Pd₃Pt₂NiSi₃ (space group Pm) / SevenNet-l3i5 (machine-learned potential) / E_f -0.69 eV atom⁻¹
Sc₂Os₂O₇ (space group Fd3̄m) / r²SCAN / E_f -2.23 eV atom⁻¹